Crystal & Space group & System & Method & Remark & Result \\
\hline
transition state for H diffusion into Rh(100) & - & weakest-bound atom of a 15.5 atoms/nm² H adlayer (9 per supercell), between its preferred adsorption site and its preferred subsurface site in the top 2.15 Å, others still adsorbed & rev-vdW-DF2 & - & smaller of the two hydrogen normal-mode frequencies transverse to the reaction path with the host immobilized 1175 1/cm; higher frequency of the two H modes orthogonal to the reaction coordinate in a rigid host 1611 1/cm \\
h-boron nitride & - & nitrogen vacancy complexed with carbon substituting for boron, at the measured lattice, charge +1, spin 1/2, about C2v symmetry, nucleus: C with 2 N at 1.32 Å, part of the defect and with the most spin & HSE & - & smallest-magnitude principal component of the carbon-13 HFC tensor 541 MHz; A(¹³C) principal value (second largest in magnitude) 556 MHz; largest-magnitude principal value of the ¹³C hyperfine tensor 711 MHz; core contribution to A$_{iso}$(¹³C) -54.6 MHz \\
the reaction AlH(CH3)2* → Al(CH3)2* + H* on Al/Co-terminated CoAl(110) precovered with 14.3 Al per nm² & - & 0.91 nm² cell & rev-vdW-DF2 & this method missed its lab check on clean surfaces' barriers; an adsorbed state may be short-lived & reverse reaction barrier with respect to separately adsorbed products 0.04 eV \\
the reaction Rh(CH2CHCH2)(CO)2* → Rh(CH2CHCH2)(CO)* + CO* on Si-terminated MnP-type RhSi(011) (axes b < a < c) precovered with 7.6 I per nm² & - & 1.58 nm² cell & harmonic transition-state theory on optB88-vdW//rev-vdW-DF2 & the same calculation in rev-vdW-DF2 missed its lab check on clean surfaces' barriers; may be too fast, as any rise to the separated fragments isn't counted & log₁₀ of the reaction probability per gas-surface collision at 300 °C, without blocking by the layer -6.9 \\
silicon atom adsorbed on the Al/Ru termination of RuAl(110) & - & silicon in the energetically favored site, area density 1.3 nm⁻² & r2SCAN+rVV10 on rescaled rev-vdW-DF2 geometries & the same calculation in rev-vdW-DF2 missed its lab check on pure metals; the slab may have a lower magnetic state & adsorption energy of Si from solid Si, negative for exothermic adsorption -1.16 eV \\
bare TiN(100) slab & - & one impact of a neutral 35 eV Ar atom, at normal incidence, trajectory 1.08 Å from the outermost N and 1.12 Å from Ti lying 0.2 Å below the top, 0 K substrate, depths referenced to the uppermost host atom, positive downward, negative above it & r2SCAN molecular dynamics & one trajectory, not a mean & kinetic energy of the projectile at t = 1 fs 35.03 eV; kinetic energy of the projectile at t = 6 fs 35.01 eV; kinetic energy of the projectile at t = 11 fs 34.80 eV; kinetic energy of the projectile at t = 16 fs 33.22 eV; kinetic energy of the projectile at t = 21.4 fs 25.59 eV; kinetic energy of the projectile at t = 26.6 fs 11.77 eV \\
interstitial hydrogen close to the interface between Al$_{2}$SiO$_{5}$ and GaN(0001) & - & N-face (000$\bar{1}$) GaN against Al$_{2}$SiO$_{5}$, interface 2, 0.3 Å into the GaN, neighbours 1 N (charge +1) or 1 Si (charge -1) & TASK & one site in one model; shallow levels aren't counted & preferred charge state in the p-type limit (Fermi level at the GaN VBM) 1 e; charge state with the lowest formation energy for E$_{F}$ at the CBM of GaN -1 e \\
gaseous In(C13H25N2)(C4H9)2 (C13H25N2 has SMILES CC(=CC(C)=NC(C)(C)C)[N-]C(C)(C)C, C4H9 has SMILES [CH2-]C(C)C) & - & from the crystal with space group P21/c, 4 formula units per primitive cell, hypothetical packing copied from the Al analogue & rev-vdW-DF2 & - & permanent electric dipole moment (μ) 1.42 D; d$_{avg}$(In–N) 2.238 Å; d$_{avg}$(In–C) 2.208 Å \\
the reaction cyclo[CCHCH2CH2CHCHCH2CH]* + O* → cyclo[CCH2CH2CHCCHCH2CH]* + OH* on Pt(111) & - & - & optB88-vdW//rev-vdW-DF2 & the same calculation in rev-vdW-DF2 missed its lab check & activation barrier from reactants adsorbed at infinite separation 1.37 eV \\
zinc-blende CdS & F-43m & interstitial Pd & r²SCAN & - & nearest-neighbour Pd–S distance, charge state +2 2.37 Å; nearest-neighbour Pd–S distance, charge state +1 2.38 Å; nearest-neighbour Pd–S distance, charge state 0 2.49 Å \\
HZO & Pc & yttrium substituting for hafnium complexed with gallium substituting for hafnium, polar orthorhombic phase, Hf and Zr in alternate (001) planes, charge -1, spin 1/2, about C1 symmetry, nucleus: O with 1 Ga at 1.95 Å, 1 Zr at 2.27 Å and 1 Y at 2.52 Å, with the most spin & PBEsol on HSE06 geometries & a lower, rearranged state exists & a$_{iso}$(¹⁷O) -28.7 MHz; anisotropic ¹⁷O hyperfine coupling constant b (A∥ = a + 2b) -80.0 MHz; ¹⁷O C$_{Q}$ -7.41 MHz; atomic spin population (Voronoi partitioning) 0.532 electrons \\
InAl$_{3}$P$_{4}$ & P$\bar{4}$3m & hafnium substituting for indium, ordered alloy, at the chemical-potential limit that minimizes the defect formation energy, μ_Hf = -2.12 eV and μ_In = 0 eV referenced to the elements & r2SCAN with HSE06 band edges + a polaron self-interaction correction & not checked against measurements & energy of formation for net charge 0 with the electron chemical potential at the VBM 2.63 eV \\
Se-doped 2H-MoS$_{2}$ (P63/mmc) with 2.08% of S sites substituted (7.7×10²⁰ cm⁻³) & - & ordered uncharged dopants in a bulk layered crystal, r2SCAN+rVV10-optimized lattice of the undoped material, spin-orbit effects ignored & LAK on r2SCAN+rVV10 geometries & not checked against measurements & conduction-band velocity normalised to the undoped value, after correction for supercell folding, at the energy to which one electron per dopant would fill the band 1.03; conduction-band spectral weight after unfolding, at the energy one electron per impurity atom would reach 99 %; Se contribution to the conduction band at the energy reached by filling it with one electron per dopant 0.7 %; fraction of the conduction band on the replaced host atom prior to doping, at the filling level for one electron per dopant 0.6 % \\
the reaction H2O* → OH* + H* on Ru(0001) precovered with 2.9 tmm per nm² & - & 1.02 nm² cell, tmm: trimethylenemethane & rev-vdW-DF2 & not checked against measurements & surface reaction energy ΔE, each adsorbate in its own cell -0.50 eV \\
R3m-structured InGaZnO$_{4}$ with 4.9×10²⁰ Sb atoms per cubic centimeter in place of 4% of its Zn atoms & - & gallium and zinc occupying different crystal layers, neutral dopant superlattice, r2SCAN cell parameters of the undoped host, site symmetry m (C$_{s}$), SOC excluded & r²SCAN & not checked against measurements & band velocity renormalization v/v$_{undoped}$ at the Fermi surface (corrected for Brillouin-zone folding) 0.89; spectral weight of the unfolded band at the Fermi surface 89 %; Sb contribution to the band at the Fermi level 2.2 %; fraction of the band on the replaced host atom prior to doping, at the Fermi surface 0.3 % \\
C54 TiSi$_{2}$(001)/bilayer-graphene coincidence interface with P at a substitutional Ti site & - & 1 solute/0.59 nm², 1:4 surface cells, twisted by 0.1°, graphene strained by -2.8% and -3.4% in plane, shortest axis a and longest c & r2SCAN+rVV10 & not checked against measurements; an idealized interface, with no sites tried inside the graphene; the solute relaxes over 1 Å off that site & ΔE$_{seg}$ for the lowest-energy segregation site, bulk TiSi$_{2}$ substitutional reference (negative = attractive) -3.20 eV \\
*CH$_{3}$N(CH$_{3}$)CHCH → *CH$_{3}$N(CH$_{2}$)CHCH + *H on the Co/Si-terminated CoSi$_{2}$(110) facet & - & - & optB88-vdW//rev-vdW-DF2 & the same calculation in rev-vdW-DF2 missed its lab check & forward barrier E$_{a}$,fwd, referenced to the adsorbed reactant 1.05 eV \\
iridium monosilicide & Pnma & aluminum diffusing by the vacancy mechanism, substitutional on the Si site, paired with a Si vacancy, b < a < c setting & r²SCAN & not checked against measurements; activation energies built on it missed their lab check & E$_{m}$ along [010] 1.14 eV; upper limit on the migration energy for diffusion in all three dimensions 1.62 eV; maximum saddle-point energy of the dopant-moving jumps, with the lowest dopant–vacancy pair as zero 0.74 eV \\
monoclinic hafnium oxide & - & oxygen vacancy complexed with zirconium substituting for hafnium, charge -1, spin 1/2, on the O site with 4 Hf at a mean 2.20 Å, about C1 symmetry, nucleus: Hf with 6 O at 2.05 to 2.25 Å, 3.36 Å from the atom with the most spin & HSE & - & atomic spin population (Voronoi partitioning) 0.072 electrons; integrated s spin density inside the atomic PAW sphere 0.001 electrons; PAW-sphere p spin population of the atom 0.002 electrons; atomic d spin population ρ$_{d}$ (PAW sphere) 0.041 electrons \\
initially bare α-MoO3(010), after replacing 1.5 O per nm² by S & - & 1.29 nm² supercell & rev-vdW-DF2//r2SCAN+rVV10 & the slab may be too thin & modification-induced vacuum level shift, measured against the potential deep inside the slab -0.37 eV \\
zinc-blende boron phosphide & F$\bar{4}$3m & rhodium substituting for boron & r2SCAN with HSE06 band edges & not converged with the cell's size; such peaks were too low in GaN & peak emission energy E$_{em}$ for hole capture at charge 0 (if radiative) 0.66 eV \\
Ta(110) (clean surface) & - & N atom (bonded to 2 C and Hf) of intact adsorbed HfCp(NMe2)3, at a coverage of 0.81/nm² & r2SCAN ΔSCF on r2SCAN+rVV10 geometries & not checked against measurements; partly dissociated, with a bond stretched by over 18%; the hole is probably overscreened in this small cell; a charge-transfer final state, so the main line may lie higher & core-level N 1s binding-energy shift (relative to N bonded to 2 C and Hf in gaseous HfCp(NMe2)3, a mean over 3 such atoms, after adding the adsorbate-free surface's work function) 0.25 eV; final-state (screening) part of the N 1s shift (relative to N bonded to 2 C and Hf in gaseous HfCp(NMe2)3, a mean over 3 such atoms, after adding the adsorbate-free surface's work function) -1.72 eV \\
electron-impact ion-pair formation from gas-phase TiCl$_{4}$(AsH$_{3}$) producing TiCl$_{4}$⁻ and AsH$_{3}$⁺ & - & - & CCSD(T)//ωB97X-D3(BJ) & not checked against measurements; some of this molecule's thresholds have a large triples correction & thermochemical threshold at 0 K 6.99 eV \\
bulk nickel & Fm-3m & etch reaction Ni(s) + 2 HCl(g) + 2 CO(g) → NiCl2(CO)2(g) + H2(g) & RPBE//r2SCAN+rVV10 & not checked against measurements & energy of the overall reaction per atom removed -0.73 eV \\
indium phosphide & - & cadmium substituting for indium complexed with cadmium substituting for indium, charge -1, spin 1/2, about C2v symmetry, nucleus: P with 4 In at 2.56 to 2.57 Å, 8.34 Å from the atom with the most spin, mean of 2 alike & PBEsol on HSE06 geometries & probably depends on the cell's size & atomic spin population (Voronoi partitioning) 0.025 electrons \\
polar orthorhombic (Pca21) HfO2 with Sn on 6.25% of the cation sites & - & (001) film at 0% biaxial strain, one quasi-random Hf30Sn2O64 cell, uniform polarization reversal through the tetragonal structure & LDA & the same calculation in r2SCAN+rVV10 missed its lab check; real films switch at far lower fields & homogeneous-switching coercive field from the path's steepest slope, forward 20.2 MV/cm; E$_{c}$,int from the path's maximum slope, backward direction 19.4 MV/cm \\
near-interface O vacancy with incorporated NH in model 2 of the a-SiO$_{2}$/a-InGaZnO$_{4}$ stack & - & at a depth of 1.3 Å in amorphous InGaZnO$_{4}$ from interface 2 & HISS & one site in one model; the passivant doesn't stay bonded at the defect; the defect moves or rebonds away from this site; includes a wider rearrangement of the stack; an unsure charge correction; the same calculation in HSE06 missed its lab check & (+6/+5) charge transition level above the VBM of amorphous InGaZnO$_{4}$ 1.80 eV \\
OH-terminated α-cristobalite SiO$_{2}$(101) with 4.9 OH nm⁻² as single silanols & - & reaction Zn-O-H* + TiCl4 → Zn-O-TiCl3* + HCl (next cycle's ligand exchange; following O-H* + ZnMe2 → O-ZnMe* + CH4 and then O-ZnMe* + H2O → O-Zn(OH)* + CH4; the grafted Zn is bonded to one O and one OH of the surface), cell area 1.63 nm² & HSE06-D3(BJ)//r2SCAN+rVV10 & r2SCAN+rVV10 missed its lab check on barriers; other bonds change too & E$_{a}$ from the initial state of the path 1.00 eV; relative energy of the TS (separated reactants = 0) -0.70 eV; reverse energy barrier from the product state before desorption 0.18 eV; effective activation barrier E$_{eff}$ (maximum height of any state above any preceding state, desorption included) 1.12 eV \\
rhombohedral LaAlO3 & R-3c & F on O's site next to interstitial H, charge 0, atom: F with 1 Al at 1.85 Å, 1 O at 2.34 Å and 3 La at 2.35 to 3.13 Å, part of the defect & HSE06 ΔSCF on r2SCAN geometries & such values missed their lab check, which had only other elements & F 1s XPS chemical shift vs. F on the O site (q = +1) -1.08 eV \\
zircon-type hafnium silicate & - & nickel substituting for hafnium, charge 0, spin 1, about C1 symmetry, nucleus: Si with 4 O at 1.61 to 1.64 Å, 3.58 Å from the atom with the most spin & r2SCAN on HSE06 geometries & the isotropic part lacks core polarization & ²⁹Si a$_{iso}$ -6.09 MHz; anisotropic ²⁹Si hyperfine constant b (A∥ = a + 2b) -0.81 MHz \\
rearranged bare β-Si$_{3}$N$_{4}$(0001) after hydrogen adsorption to a coverage of 5.3 nm⁻² & - & 1.50 nm² supercell & r2SCAN+rVV10 & a rebuilt layer, which a real surface needn't reach; from a provisional projection & mean ICOHP per H–Si bond, added H with 1 Si neighbours -6.42 eV; mean hydrogen–silicon bond order (ICOBI) for added hydrogen bound to 1 Si 0.86 \\
gallium arsenide & - & manganese substituting for gallium, charge 0, spin 2, about C3v symmetry, nucleus: As with 3 Ga at 2.43 to 2.44 Å and 1 Mn at 2.50 Å, 2.5 Å from the atom with the most spin, mean of 3 alike & HSE & the isotropic part lacks core polarization; in a test radical the isotropic part was over 25% off the all-electron value & isotropic hyperfine coupling to arsenic-75 5.10 MHz; ⁷⁵As anisotropic hyperfine constant b (A∥ = a + 2b) -3.51 MHz \\